Q: What does r²SCAN give for Sc5Mg2Cu2In (P4/mbm)?
A: The modulus of the copper nuclear quadrupole coupling e²Qq/h is 11.4 MHz, the highest zero-field quadrupole resonance frequency of the Cu nuclei is 6.51 MHz, the EFG V_zz (In) is 8.31 ×10²¹ V/m², the indium electric field gradient (EFG) asymmetry parameter is 0.00, the modulus of the indium nuclear quadrupole coupling e²Qq/h is 155 MHz and the highest zero-field quadrupole resonance frequency of the In nuclei is 25.9 MHz.

Task: estimate the r²SCAN result for Sc3Pd2Al3 (P-62m).
Answer: modulus of the palladium nuclear quadrupole coupling e²Qq/h 190 MHz, highest zero-field quadrupole resonance frequency of the Pd nuclei 56.9 MHz, EFG V_zz (Al) -2.00 ×10²¹ V/m², aluminum electric field gradient (EFG) asymmetry parameter 0.89, modulus of the aluminum nuclear quadrupole coupling e²Qq/h 7.08 MHz and highest zero-field quadrupole resonance frequency of the Al nuclei 1.91 MHz

Task: estimate the r²SCAN result for TiTaRh2 (P4/mmm).
Answer: modulus of the tantalum nuclear quadrupole coupling e²Qq/h 362 MHz, highest zero-field quadrupole resonance frequency of the Ta nuclei 77.6 MHz, EFG V_zz (Rh) 2.85 ×10²¹ V/m² and rhodium electric field gradient (EFG) asymmetry parameter 0.36

Task: estimate the r2SCAN+rVV10 result for anhydrous lithium hydroxide (P4/nmm, No. 129).
Answer: modulus of the oxygen nuclear quadrupole coupling e²Qq/h 8.47 MHz, highest zero-field quadrupole resonance frequency of the O nuclei 2.54 MHz, EFG V_zz (H) 4.68 ×10²¹ V/m², hydrogen electric field gradient (EFG) asymmetry parameter 0.00, modulus of the hydrogen nuclear quadrupole coupling e²Qq/h 0.324 MHz and highest zero-field quadrupole resonance frequency of the H nuclei 0.243 MHz

Task: estimate the r2SCAN+rVV10 result for C15H9BrN2O3S (P-1, No. 2).
Answer: modulus of the bromine nuclear quadrupole coupling e²Qq/h 563 MHz and highest zero-field quadrupole resonance frequency of the Br nuclei 283 MHz

Task: estimate the r2SCAN+U+rVV10 result for KSrFe2I8 (P1).
Answer: modulus of the strontium nuclear quadrupole coupling e²Qq/h 22.2 MHz and highest zero-field quadrupole resonance frequency of the Sr nuclei 3.59 MHz

Task: estimate the r²SCAN result for zinkosite (anhydrous zinc sulfate).
Answer: modulus of the sulfur nuclear quadrupole coupling e²Qq/h 1.62 MHz and highest zero-field quadrupole resonance frequency of the S nuclei 0.928 MHz

Q: What does r²SCAN give for La2Zr2O5S2 (I4/mmm, No. 139)?
A: The modulus of the zirconium nuclear quadrupole coupling e²Qq/h is 19.8 MHz, the highest zero-field quadrupole resonance frequency of the Zr nuclei is 5.93 MHz, the EFG V_zz (S) is 0.45 ×10²¹ V/m², the sulfur electric field gradient (EFG) asymmetry parameter is 0.00, the modulus of the sulfur nuclear quadrupole coupling e²Qq/h is 0.758 MHz and the highest zero-field quadrupole resonance frequency of the S nuclei is 0.379 MHz.